[LDA on r²SCAN+rVV10 geometries] a free-standing (001) film of 6 cation layers cut from monoclinic (P21/c) ZrO2, 2×1 cell, bare, doped with 1 Sr for Zr and 1 O vacancy per 54 Å² cell, dopants in the outermost cation layer (remark: the same calculation in r2SCAN+rVV10 missed its lab check; the doped film is only metastable with the dopants in the middle): segregation energy from the film's middle (negative if favorable) = -2.107 eV per Sr
[one-shot HSE06 on r²SCAN+rVV10 orbitals and geometries] isolated slab with 6 metal-atom layers built from bulk P21/c Hf0.5Zr0.5O2 in the (001) orientation, layer-ordered Hf/Zr, (2×1) surface cell, no adsorbates, 1 Sr on Hf sites with 1 O vacancy per 53 Å² cell, dopants one cation layer below the surface on the face with the lower pre-doping vacuum level (remark: the same calculation in r2SCAN+rVV10 missed its lab check; includes a lasting rearrangement of the host): segregation energy from the film's middle (negative if favorable) = -0.919 eV per Sr